Simulation summary

- single Mo adatom on the Cu(111) surface whose outermost layer is one-quarter Ti: transition-state theory on PBEsol with r2SCAN+rVV10's prefactor (remark: not checked against measurements; the added element's arrangement is assumed; the prefactor is assumed, and may be tenfold off) exchange rate per path with a surface atom at 25 °C 10 s⁻¹, exchange rate per path with a surface atom at 100 °C 2400 s⁻¹, exchange rate per path with a surface atom at 250 °C 1.2e+06 s⁻¹, exchange rate per path with a surface atom at 400 °C 3.6e+07 s⁻¹